Calculated properties

HfVSi4C6 in Cm, no. 8 was studied in HSE06 (remark: doubtful), where its calculated Eg equals 1.0 eV.

Within r2SCAN, La2Rh4NiAs3 in P-4m2 is found to have an enthalpy of formation of -0.9 eV/atom.

Within rev-vdW-DF2, SrMgPF in P4/nmm, no. 129 is found to have a bulk modulus B of 54 GPa.

Sr4PBiSe in I4mm, no. 107 was studied in PBEsol, where its calculated direct band gap equals 0.248 eV.

Within PBEsol, Mn2FePtPd2 in P4mm (remark: not the ground state; doubtful: two programs disagree under PBEsol) is found to have a 589 nm refractive index of 2.872.

Mo7Co6 in R-3m (+3% uniaxial strain along [1-100]) was studied in EAM (force field), where its energy relative to the unstrained structure equals 9.317 meV per atom and its uniaxial normal stress (compression negative) equals 7.138 GPa.

BaGeAs2O8 in C2/m, no. 12 ((001)-plane biaxial strain: +1.6%) was studied in LAK, where its volume equals 15 Å^3/atom.

Within HSE06, ordered Sn0.2Si0.8 in I-4m2, no. 119 ((001)-plane biaxial strain: +1%) is found to have a calculated Eg of 0.8 eV.